Formula; Method; Nearest-neighbor Au distance at the saddle point of the minimum-barrier hop [Å]; Perpendicular height at the transition state for the most favourable hop, referenced to the clean surface's highest atom [Å]; Bader charge at the transition state for the most favourable hop [e]; Unsigned Hirshfeld spin moment of the adatom in the transition state for the easiest hop [μB]
isolated Si adatom on Au(100); r²SCAN+rVV10; 2.30; 1.67; 1.06; 0.00